[r²SCAN] In-Ga-Zn oxide (amorphous, 1:2:1 metal atomic ratio), O atom (bonded to 1 In, 1 Ga and 1 Zn; 3.22 Å from the defect) at an O vacancy (charge +2; the missing O was bonded to 1 In, 2 Ga and 1 Zn; nearest metals Ga at 2.4 Å, Zn at 2.5 Å, In at 2.5 Å, Ga at 2.8 Å and Ga at 3.6 Å) (remark: such values missed their lab check; a learned potential made the glass): quadrupole coupling C_Q of ¹⁷O = 4.91 MHz, field-gradient asymmetry η = 0.80
[HSE06] O adsorbed on free-standing monolayer 1T-SnS2 (remark: the same atoms are lower as another defect; one charge is never the lowest in HSE06 (negative U); such values missed their lab check): transition level above valence band (+2/+1) = 1.19 eV, transition level below conduction band (+2/+1) = 1.34 eV, transition level relative to the vacuum level (+2/+1) = -6.25 eV
[LAK + Boltzmann transport with a constant mean free path] Sr3Rh8B6 (Fmmm, orthorhombic), r2SCAN structure, axes a < b < c (remark: the same calculation in r2SCAN missed its lab check): apparent carrier density from the size of the mean Hall coefficient at 295 K = 1.48 ×10²² cm⁻³, Hall mobility at 295 K per nm of mean free path = 1.84 cm²/(V s)
[ωB97X-D3(BJ)] gaseous Al(acac)2, name: bis(acetylacetonato)aluminium: Hirshfeld charge on the Al atom = 0.60 e, least positive Hirshfeld charge on one acetylacetonato ligand = -0.63 e, most positive Hirshfeld charge on one acetylacetonato ligand = 0.02 e, Hirshfeld spin population on the Al atom = 0.02, lowest Hirshfeld spin population on one acetylacetonato ligand = 0.01, highest Hirshfeld spin population on one acetylacetonato ligand = 0.97
[PBEsol on r2SCAN geometries] InAs (F-43m, cubic), He_i at a (110) anti-phase boundary (APB), after sliding sideways from the ideal structure, charge 0 (remark: not checked against measurements): segregation energy (on the lowest site in the fault, negative if bound) = -0.012 eV, segregation energy (on the lowest site near the fault, negative if bound) = -0.035 eV
[RPBE] dangling bond on an N atom bonded to three Ga, near Si3N4/polar-GaN interfaces, 0.8 Å into the GaN from interface 2, the N face, (000-1), of GaN against Si3N4, total charge 0, reaction: N• + H2 → N-H + H (remark: one path at one site in one model; the released atom ends up bonded, not free; the start is hardly a minimum; the reactants have a lower arrangement; no saddle lies above both ends; not checked against measurements): forward barrier = 0.00 eV
[r2SCAN on HSE06 geometries] monoclinic Ga2O3, oxygen self-interstitial, charge +1, spin 1/2, about C1 symmetry, nucleus: Ga with 6 O at 1.92 to 2.06 Å, 2.94 Å from the atom with the most spin (remark: the isotropic part lacks core polarization; in a test radical the isotropic part was over 25% off the all-electron value): isotropic ⁶⁹Ga hyperfine coupling a = -24.2 MHz, axial ⁶⁹Ga hyperfine coupling b (A∥ = a + 2b) = 0.19 MHz
[B2GP-PLYP-D3(BJ)//ωB97X-D3(BJ)] gas-phase dissociative electron attachment e⁻ + GaMe2Br → GaMe2⁻ + Br (remark: not checked against measurements): thermochemical threshold energy at 0 K = 3.20 eV